{"compound": "adsorbed NF3 on clean CoSi2(111) with a Si–Co–Si triple layer as the outermost layer", "system": "not dissociated, surface concentration 0.91E14 cm-2", "method": "r²SCAN+rVV10", "remark": "at best metastable, as a reacted form is lower in r2SCAN+rVV10", "closest nonbonded contact between adsorbate N and surface Si [Å]": 3.62, "largest Δr(F–N) upon adsorption [Å]": 0.001}
{"compound": "gas-phase dissociative ionization e⁻ + Ru(allyl)Cl(CO) → Ru(allyl)Cl + CO⁺ + 2 e⁻", "method": "ωB97M-V//ωB97X-D3(BJ)", "remark": "not checked against measurements", "thermochemical reaction threshold ΔE(0 K) [eV]": 15.96}
{"compound": "the gas-phase dissociation SeH(NMe2) → SeH + NMe2", "method": "r²SCAN-D4//ωB97X-D3(BJ)", "remark": "not checked against measurements", "D_0 [eV]": 1.82}
{"compound": "gaseous Al(PH3)", "system": "name: (phosphine)aluminium", "method": "ωB97M-V//ωB97X-D3(BJ)", "Al 3p character of the excess-electron orbital in the relaxed anion [%]": 78, "H 1s character of the excess-electron orbital in the relaxed anion [%]": 11, "P 3p character of the excess-electron orbital in the relaxed anion [%]": 7, "fraction of the relaxed anion's excess-electron orbital outside the occupied free-atom shells [%]": 4, "root-mean-square radius of the excess electron's orbital at the optimized anion geometry [Å]": 2.5}
{"compound": "the reaction Rh(C2H5)(PF3)2* → Rh(C2H4)(PF3)2* + H* on Al/Rh-terminated RhAl(110)", "method": "harmonic transition-state theory on RPBE//rev-vdW-DF2", "log₁₀ of the forward rate constant kf (s⁻¹) at 200 °C": 4.5, "log₁₀ of the forward rate constant kf (s⁻¹) at 300 °C": 5.9, "log₁₀ of the forward rate constant kf (s⁻¹) at 400 °C": 7.0, "log₁₀(k_−1/s⁻¹), reverse step, per site with θ = 1 for each reacting adsorbate, T = 300 °C": 2.6}
{"compound": "reaction Al(hfac)(CH3)* → Al(hfac)* + CH3* on Ru(0001)", "system": "hfac: hexafluoroacetylacetonate", "method": "rev-vdW-DF2", "remark": "this method puts whole depositions too far uphill", "ΔE_rxn (species adsorbed separately) [eV]": 0.13}
{"compound": "fault with slip vector ½ × 1/6[11-2] on (111) in a random fcc Ag0.25Au0.75 alloy", "system": "no solute enrichment or depletion", "method": "RPBE on r²SCAN geometries", "remark": "not checked against measurements", "gamma-surface energy (GSFE) [mJ/m²]": 80.8}
{"compound": "slab model of the antipolar orthorhombic Pbca HfO2 (100) surface (free-standing, 6 cation layers)", "system": "indexed with a = 10.0 Å, b = 5.2 Å, c = 5.0 Å, clean slab biaxially strained by +3%", "method": "LDA on r²SCAN+rVV10 geometries", "remark": "not checked against measurements; it may have no barrier to the lower form; only metastable", "surface energy σ (mean of both faces, relative to the equally strained crystal) [J/m^2]": 1.95, "total energy minus that of the strain-free bulk P21/c structure [meV per cation]": 710.6, "magnitude of the vacuum-level step across the film [eV]": 0.00}